DFT results

Within r2SCAN, an additional N atom in a-MoN (averaged over cells, 50% occupancy of the most stable site in equilibrium with ideal N2 gas) (remark: not checked against measurements; a most stable site has a host atom moved to another place, and a lower one may have been missed; a learned potential made the glass) is found to have a base-10 logarithm of the gas pressure in bar at 25 °C of -15.5, a base-10 logarithm of the gas pressure in bar at 100 °C of -10.5 and a base-10 logarithm of the gas pressure in bar at 400 °C of -1.9.

an extra O atom in amorphous W2N (mean over cells, most stable site half filled in equilibrium with ideal triplet O2 gas) was studied in RPBE on rescaled r2SCAN geometries (remark: not checked against measurements; a cell of the glass isn't fully settled; a learned potential made the glass), where its base-10 logarithm of the gas pressure in bar at 25 °C equals -71.4, its base-10 logarithm of the gas pressure in bar at 100 °C equals -55.1 and its base-10 logarithm of the gas pressure in bar at 400 °C equals -26.3.

an additional F atom in a-Ti42Si8N50 (averaged over cells, 50% occupancy of the most stable site in equilibrium with ideal F2 gas) was studied in PBEsol on rescaled r2SCAN geometries (remark: not checked against measurements; a most stable site has a host atom moved to another place, and a lower one may have been missed; a learned potential made the glass), where its base-10 logarithm of the gas pressure in bar at 25 °C equals -138.9, its base-10 logarithm of the gas pressure in bar at 100 °C equals -109.3 and its base-10 logarithm of the gas pressure in bar at 400 °C equals -57.0.

an additional N atom in a-W2N (averaged over cells, 50% occupancy of the most stable site in equilibrium with ideal N2 gas) was studied in PBEsol on rescaled r2SCAN geometries (remark: not checked against measurements; the glass itself settled at a site, which makes this unsure; a learned potential made the glass), where its base-10 logarithm of the gas pressure in bar at 25 °C equals -47.6, its base-10 logarithm of the gas pressure in bar at 100 °C equals -36.2 and its base-10 logarithm of the gas pressure in bar at 400 °C equals -16.0.

Within RPBE on rescaled r2SCAN geometries, an additional O atom in a-Ta50C25N25 (mean over cells, most stable site half filled in equilibrium with ideal triplet O2 gas) (remark: not checked against measurements; a most stable site has a host atom moved to another place, and a lower one may have been missed; a learned potential made the glass) is found to have a base-10 logarithm of the gas pressure in bar at 25 °C of -98.9, a base-10 logarithm of the gas pressure in bar at 100 °C of -77.1 and a base-10 logarithm of the gas pressure in bar at 400 °C of -38.6.

an additional O atom in a-Mo2C (mean over cells, most stable site half filled in equilibrium with ideal triplet O2 gas) was studied in r2SCAN (remark: not checked against measurements; a learned potential made the glass), where its base-10 logarithm of the gas pressure in bar at 25 °C equals -76.3, its base-10 logarithm of the gas pressure in bar at 100 °C equals -59.0 and its base-10 logarithm of the gas pressure in bar at 400 °C equals -28.4.

Within RPBE on rescaled r2SCAN geometries, an additional O atom in a-MoN (mean over cells, most stable site half filled in equilibrium with ideal triplet O2 gas) (remark: not checked against measurements; a most stable site has a host atom moved to another place, and a lower one may have been missed; a learned potential made the glass) is found to have a base-10 logarithm of the gas pressure in bar at 25 °C of -70.4, a base-10 logarithm of the gas pressure in bar at 100 °C of -54.3 and a base-10 logarithm of the gas pressure in bar at 400 °C of -26.0.

Within RPBE on rescaled r2SCAN geometries, an additional H atom in a-WN (averaged over cells, 50% occupancy of the most stable site in equilibrium with ideal H2 gas) (remark: not checked against measurements; a learned potential made the glass) is found to have a base-10 logarithm of the gas pressure in bar at 25 °C of 8.0, a base-10 logarithm of the gas pressure in bar at 100 °C of 7.8 and a base-10 logarithm of the gas pressure in bar at 400 °C of 7.5.

Within r2SCAN, an additional H atom in a-MoN (averaged over cells, 50% occupancy of the most stable site in equilibrium with ideal H2 gas) (remark: not checked against measurements; a learned potential made the glass) is found to have a base-10 logarithm of the gas pressure in bar at 25 °C of -1.6, a base-10 logarithm of the gas pressure in bar at 100 °C of 0.1 and a base-10 logarithm of the gas pressure in bar at 400 °C of 3.1.

an additional N atom in a-TiSi (averaged over cells, 50% occupancy of the most stable site in equilibrium with ideal N2 gas) was studied in r2SCAN (remark: not checked against measurements; a site's energy may be too low, if the glass itself settled; a learned potential made the glass), where its base-10 logarithm of the gas pressure in bar at 25 °C equals -67.0, its base-10 logarithm of the gas pressure in bar at 100 °C equals -51.7 and its base-10 logarithm of the gas pressure in bar at 400 °C equals -24.7.

an extra O atom in amorphous Ti37Al27C36 (mean over cells, most stable site half filled in equilibrium with ideal triplet O2 gas) was studied in PBEsol on rescaled r2SCAN geometries (remark: not checked against measurements; the glass itself settled at a site, which makes this unsure; a site's energy may be too low, if the glass itself settled; a most stable site has a host atom moved to another place, and a lower one may have been missed; a learned potential made the glass), where its base-10 logarithm of the gas pressure in bar at 25 °C equals -139.8, its base-10 logarithm of the gas pressure in bar at 100 °C equals -109.8 and its base-10 logarithm of the gas pressure in bar at 400 °C equals -56.8.

an additional N atom in a-Ta36Si14N50 (averaged over cells, 50% occupancy of the most stable site in equilibrium with ideal N2 gas) was studied in PBEsol on rescaled r2SCAN geometries (remark: not checked against measurements; the glass itself settled at a site, which makes this unsure; a cell of the glass isn't fully settled; a learned potential made the glass), where its base-10 logarithm of the gas pressure in bar at 25 °C equals -47.3, its base-10 logarithm of the gas pressure in bar at 100 °C equals -35.9 and its base-10 logarithm of the gas pressure in bar at 400 °C equals -15.8.

an extra Cl atom in amorphous Ta2N (mean over cells, most stable site half filled in equilibrium with ideal Cl2 gas) was studied in r2SCAN (remark: not checked against measurements; the glass itself settled at a site, which makes this unsure; a most stable site has a host atom moved to another place, and a lower one may have been missed; a cell of the glass isn't fully settled; a learned potential made the glass), where its base-10 logarithm of the gas pressure in bar at 25 °C equals -22.9, its base-10 logarithm of the gas pressure in bar at 100 °C equals -16.4 and its base-10 logarithm of the gas pressure in bar at 400 °C equals -5.1.

an additional N atom in a-Ti42Si8N50 (averaged over cells, 50% occupancy of the most stable site in equilibrium with ideal N2 gas) was studied in r2SCAN (remark: not checked against measurements; the glass itself settled at a site, which makes this unsure; a most stable site has a host atom moved to another place, and a lower one may have been missed; a learned potential made the glass), where its base-10 logarithm of the gas pressure in bar at 25 °C equals -70.3, its base-10 logarithm of the gas pressure in bar at 100 °C equals -54.3 and its base-10 logarithm of the gas pressure in bar at 400 °C equals -26.1.

Within r2SCAN, an additional H atom in a-TaN (averaged over cells, 50% occupancy of the most stable site in equilibrium with ideal H2 gas) (remark: not checked against measurements; a learned potential made the glass) is found to have a base-10 logarithm of the gas pressure in bar at 25 °C of -4.5, a base-10 logarithm of the gas pressure in bar at 100 °C of -2.2 and a base-10 logarithm of the gas pressure in bar at 400 °C of 1.9.

an additional H atom in a-Pd80Si20 (averaged over cells, 50% occupancy of the most stable site in equilibrium with ideal H2 gas) was studied in PBEsol on rescaled r2SCAN geometries (remark: the same calculation in r2SCAN missed its lab check on diffusion barriers; a learned potential made the glass), where its base-10 logarithm of the gas pressure in bar at 25 °C equals -6.6, its base-10 logarithm of the gas pressure in bar at 100 °C equals -4.1 and its base-10 logarithm of the gas pressure in bar at 400 °C equals 0.5.

an additional F atom in a-Ta2N (averaged over cells, 50% occupancy of the most stable site in equilibrium with ideal F2 gas) was studied in r2SCAN (remark: not checked against measurements; a cell of the glass isn't fully settled; a most stable site has a host atom moved to another place, and a lower one may have been missed; a learned potential made the glass), where its base-10 logarithm of the gas pressure in bar at 25 °C equals -124.4, its base-10 logarithm of the gas pressure in bar at 100 °C equals -97.7 and its base-10 logarithm of the gas pressure in bar at 400 °C equals -50.5.

an extra O atom in amorphous Ru70Ta30 (mean over cells, most stable site half filled in equilibrium with ideal triplet O2 gas) was studied in RPBE on rescaled r2SCAN geometries (remark: not checked against measurements; a most stable site has a host atom moved to another place, and a lower one may have been missed; a learned potential made the glass), where its base-10 logarithm of the gas pressure in bar at 25 °C equals -61.8, its base-10 logarithm of the gas pressure in bar at 100 °C equals -47.5 and its base-10 logarithm of the gas pressure in bar at 400 °C equals -22.3.